* La3FeC3 (Cmcm), (001) surface, 13.6 Å film: HSE03 (remark: doubtful) WF 2.97 eV
* Cr$_2$NbMoN$_4$ (P3m1), (11-20)-oriented surface, 7.0 Å film: DFT-PBEsol WF 4.06 eV
* Y2Sc3 (I4/mmm), (110) surface, 7.1 Å film: DFT (r2SCAN) WF 2.94 eV
* ScZrBi (P4/nmm), (100) surface, 10.6 Å film: DFT (r2SCAN) WF 3.72 eV
* CoTiO3 (R-3), (0001) surface, 13.8 Å film: DFT-PBEsol WF 4.82 eV
* TiPt2Zn2 (C2/m), (110) surface, 9.8 Å film: hybrid DFT (HSE06) WF 4.85 eV
* ordered HfSb$_{0.25}$As$_{0.5}$P$_{0.25}$ (P-6m2), (11-20)-oriented surface, 3.8 Å film: DFT (r2SCAN) WF 4.58 eV
* Mg2Si (P4/nmm), (100) surface, 8.3 Å film: DFT-PBEsol WF 3.66 eV
* Hf$_2$ZrNbS$_8$ (Pm), two-dimensional structure, 2 layers: HSE06+D3(BJ) WF 5.49 eV
* V$_2$MoCr (P4/mmm), (110)-oriented surface, 4.2 Å film: DFT (r2SCAN) WF 4.63 eV
* NbPt$_6$Ni$_2$ (C2/m), (100)-oriented surface, 5.5 Å film: DFT-PBEsol WF 5.23 eV
* CaSc2Pd2 (P4/mbm), (100) surface, 11.7 Å film: DFT-PBEsol WF 3.64 eV
* LaTa2Fe3 (P4/mmm), (110) surface, 8.6 Å film: optPBE-vdW (remark: doubtful) WF 3.71 eV
* Rh$_7$Ni$_2$ (P-31m), (0001)-oriented surface, 12.8 Å film: r²SCAN+rVV10 WF 5.14 eV
* MnHgTe$_2$ (R-3m), (11-20)-oriented surface, 5.7 Å film: HSEsol (remark: doubtful: this k-mesh is coarse for a metal) WF 5.04 eV
* MgZr$_2$Au$_3$, (101) surface slab, about 12 Å thick ({301} on the underlying tetragonal axes), with Ag for the outermost Au: hybrid DFT (HSE06) WF 3.73 eV
* KSrSb (P6$_3$/mmc), (10-10)-oriented surface, 20.0 Å film: hybrid DFT (HSE06) WF 3.67 eV
* MgSc2Au4In, (11-20) film, about 12 Å thick ({110} on the underlying cubic axes), with Sn for the outermost In: optB88-vdW WF 4.29 eV
* BaPtGa (P4/nmm), (100)-oriented surface, 11.6 Å film: DFT (r2SCAN) WF 2.71 eV
* Zr2NiP2 (P63/mmc), (10-10) surface, 13.0 Å film: hybrid DFT (HSE06) WF 3.75 eV
* Cu$_3$InSe$_4$ (I-42m), (100)-oriented surface, 8.4 Å film: hybrid DFT (HSE06) WF 5.33 eV
* VGaO2, (11-20) film, about 8 Å thick (on the ordered crystal's own axes), with In for the outermost Ga: LDA+U (remark: doubtful: the cells may be in different spin or electronic states, so their differences needn't come from the stated change) WF 4.22 eV
* Nb11Mo (Cmmm), (010) surface, 13.8 Å film: DFT (r2SCAN) WF 4.58 eV
* Sc$_4$CP$_2$ (Pbam), (010)-oriented surface, 15.5 Å film: vdW-DF3-opt2 WF 3.22 eV